| Crystal | Space group | Case | Theory | Median MFP of heat-carrying phonons [nm] | κ-weighted median phonon speed [km s⁻¹] | Median heat-carrier lifetime [ps] |
|---|---|---|---|---|---|---|
| Ca3Sr2Sb4 | P2_1/c | T = 300 K | r2SCAN+rVV10 | 17 | 2.0 | 7.8 |
| HoO2H2Cl | P2_1/m | T = 300 K | r2SCAN+rVV10 | 27 | 2.4 | 10 |
| CaCu3O4 | Cmmm | at 300 K | DFT-r2SCAN | 11 | 3.8 | 2.7 |
| BiCu2O6P | Pnma | T = 300 K | DFT-r2SCAN | 11 | 2.2 | 6.6 |
| thorium orthogermanate (ThGeO4) | I4_1/amd | T = 300 K | DFT-r2SCAN | 56 | 2.8 | 18 |
| Mn5Si3-type Y5Si3 | - | T = 600 K | DFT-r2SCAN | 24 | 3.4 | 6.2 |
| In2CuAgTe4 | I-4 | T = 300 K | r2SCAN+rVV10 | 110 | 1.7 | 53 |
| AlCuTeSe | I2_12_12_1 | T = 600 K | DFT-r2SCAN | 59 | 2.2 | 21 |
| ZnCaGeO4 | Cmcm | T = 600 K | DFT-r2SCAN | 15 | 3.3 | 4.2 |
| ScSrAsH2 | Cmcm | T = 300 K | DFT-r2SCAN | 32 | 2.7 | 13 |
| CoSiB2O6 | R-3 | T = 300 K | r2SCAN+U | 50 | 5.1 | 8.8 |
| ZnTbCsSe3 | Cmcm | T = 600 K | r2SCAN+rVV10 | 6.5 | 1.5 | 4.6 |
| Sr6BiAl(BO3)6 | R-3 | at 300 K | DFT-r2SCAN | 21 | 2.7 | 5.7 |
| GaTa2C MAX phase | P6_3/mmc | T = 300 K | DFT-r2SCAN | 49 | 2.2 | 23 |
| schafarzikite-type MnSb2O4 | - | T = 600 K | r2SCAN+U | 6.4 | 1.9 | 3.4 |
| Ba3NaSbO6 | R-3c | T = 300 K | DFT-r2SCAN | 42 | 2.5 | 16 |
| Ca4Se3S | P2/c | at 300 K | r2SCAN+rVV10 | 55 | 2.7 | 21 |
| I-copper(I) tetrathiomolybdate | - | T = 300 K | r2SCAN+rVV10 | 39 | 2.4 | 15 |
| ordered Hf0.5Zr0.5O2 | I4_1md | T = 300 K | DFT-r2SCAN | 44 | 3.4 | 11 |
| double perovskite ScBa2SbO6 | - | T = 600 K | DFT-r2SCAN | 28 | 3.2 | 6.5 |
| ordered Sn0.75Ge0.25Te | R3m | T = 300 K | r2SCAN+rVV10 | 5.9 | 1.5 | 3.9 |
| Mo2EuTlO8 | P4/nnc | T = 300 K | DFT-r2SCAN | 2.6 | 1.5 | 1.7 |
| InNaSi2O6 clinopyroxene | - | T = 300 K | DFT-r2SCAN | 16 | 3.5 | 4.8 |
| BaNd2ZnS5 | I4/mcm | at 300 K | DFT-r2SCAN | 20 | 2.4 | 6.7 |